DFT results

With r²SCAN, we obtain for NaCu₃Pb₅ in P6/mmm, hexagonal a mass density of 9.21 g/cc, a ΔE vs. competing phases of 122 meV/atom and an electronic density of states at the Fermi level N(EF) of 0.28 per eV per atom.
With r2SCAN+rVV10, we obtain for BiBrF₂ in Pmmn, orthorhombic a mass density of 6.61 g/cc and a crystal binding energy relative to isolated atoms of 3.44 eV atom⁻¹.
Calculations on NaBeBN₂ in Fmmm, orthorhombic with r²SCAN yield a mass density of 2.32 g/cc, a ΔE vs. competing phases of 3 meV/atom and a crystal binding energy relative to isolated atoms of 5.16 eV atom⁻¹.
With r²SCAN, we obtain for UTeO₆ in R-3, rhombohedral a mass density of 6.60 g/cc, a ΔE vs. competing phases of -14 meV/atom and a crystal binding energy relative to isolated atoms of 5.19 eV atom⁻¹.
Calculations on CsAsO3 in Cmc21 with r²SCAN yield a mass density of 3.89 g/cc, a ΔE vs. competing phases of 7 meV/atom and a crystal binding energy relative to isolated atoms of 4.08 eV atom⁻¹.
Calculations on TiRh₂As in Fm-3m, cubic with PBEsol yield a mass density of 9.52 g/cc and an electronic density of states at the Fermi level N(EF) of 1.30 per eV per atom.
With r²SCAN, we obtain for tantalum tetratelluride in P4/mcc, tetragonal a mass density of 7.58 g/cc, a ΔE vs. competing phases of 18 meV/atom, a crystal binding energy relative to isolated atoms of 3.68 eV atom⁻¹ and an electronic density of states at the Fermi level N(EF) of 0.27 per eV per atom.
Calculations on half-Heusler LiAlSi with r²SCAN yield a mass density of 1.99 g/cc and a crystal binding energy relative to isolated atoms of 3.53 eV atom⁻¹.
Calculations on Hf₂Zr₂CN₃ in R-3m, rhombohedral with PBEsol yield a mass density of 10.39 g/cc and an electronic density of states at the Fermi level N(EF) of 0.29 per eV per atom.
Calculations on Cs₂PbVBr₆ in Fm-3m, cubic with r2SCAN+U+rVV10 yield a mass density of 4.78 g/cc.
With r²SCAN, we obtain for Pa₁₄Ni₈Cu₄₂Al in P-6, hexagonal a mass density of 11.01 g/cc, a ΔE vs. competing phases of 25 meV/atom, a crystal binding energy relative to isolated atoms of 4.63 eV atom⁻¹ and an electronic density of states at the Fermi level N(EF) of 0.64 per eV per atom.
Calculations on CsPbAsO₄ in C2, monoclinic with r²SCAN yield a mass density of 4.66 g/cc, a ΔE vs. competing phases of 93 meV/atom and a crystal binding energy relative to isolated atoms of 4.09 eV atom⁻¹.